DFT results

At the rev-vdW-DF2 level, AlH3(N(CH3)3) adsorbed on Al/Ir-terminated IrAl(110) shows a shortest bond from adsorbate Al to surface Ir of 2.51 Å, a shortest bond from adsorbate Al to surface Al of 2.91 Å, a shortest bond from adsorbate H to surface Ir of 1.65 Å, a Al-N bond length within the adsorbate of 2.08 Å, a C-N bond length within the adsorbate of 1.49 Å and a longest Al-H bond length within the adsorbate of 2.01 Å.